compound  symmetry  case  theory  holes' conductivity mass on HSE06's bands [mₑ]
MgCd2S3  Cmc21, No. 36  -  a thermal average over PBEsol's bands (fitted to HSE06's, with spin-orbit coupling)  1.630
MoTe2  R3m, No. 160  -  a thermal average over PBEsol's bands (fitted to HSE06's, with spin-orbit coupling)  1.239
RbNaTa2O6  P4/mmm, No. 123  -  a thermal average over PBEsol's bands (fitted to HSE06's, with spin-orbit coupling)  2.046
Cd2SnSiP4  I-4, No. 82  -  a thermal average over PBEsol's bands (fitted to HSE06's, with spin-orbit coupling)  0.621
MgCd3Se4  P-43m  -  a thermal average over PBEsol's bands (fitted to HSE06's, with spin-orbit coupling)  0.889
ordered In0.75Al0.25P  P-43m, No. 215  -  a thermal average over PBEsol's bands (fitted to HSE06's, with spin-orbit coupling)  0.696
AgZn2GaSe4  I-42m, No. 121  -  a thermal average over PBEsol's bands (fitted to HSE06's, with spin-orbit coupling)  0.761
Sc2SeS2  Immm, No. 71  carriers: holes  a thermal average over PBEsol's bands (fitted to HSE06's, with spin-orbit coupling)  0.423
Cd3In2S6  Cm  carriers: holes  a thermal average over PBEsol's bands (fitted to HSE06's, with spin-orbit coupling)  1.030
AlTe  P63/mmc, No. 194  -  a thermal average over PBEsol's bands (fitted to HSE06's, with spin-orbit coupling)  0.389
Cd3BeSe4  P-43m, No. 215  -  a thermal average over PBEsol's bands (fitted to HSE06's, with spin-orbit coupling)  1.212
rock-salt CaPo  -  -  a thermal average over PBEsol's bands (fitted to HSE06's, with spin-orbit coupling)  0.362
ordered Cd0.75Zn0.25S  P-43m, No. 215  carriers: holes  a thermal average over PBEsol's bands (fitted to HSE06's, with spin-orbit coupling)  1.077
BeO  P42/mnm  -  a thermal average over PBEsol's bands (fitted to HSE06's, with spin-orbit coupling)  1.578
CdGeP2 chalcopyrite  -  -  a thermal average over PBEsol's bands (fitted to HSE06's, with spin-orbit coupling)  0.373
HfSnS3  Pnma, No. 62  -  a thermal average over PBEsol's bands (fitted to HSE06's)  0.673
SrTiN2  P4/nmm, No. 129  -  a thermal average over PBEsol's bands (fitted to HSE06's, with spin-orbit coupling)  0.682
Ga2AlN3  Cmc21, No. 36  carriers: holes  a thermal average over PBEsol's bands (fitted to HSE06's, with spin-orbit coupling)  1.792
AgAl3Sb2Te2  P-4m2, No. 115  -  a thermal average over PBEsol's bands (fitted to HSE06's, with spin-orbit coupling)  0.485
zinc-blende AlP  F-43m, No. 216  -  a thermal average over PBEsol's bands (fitted to HSE06's, with spin-orbit coupling)  0.685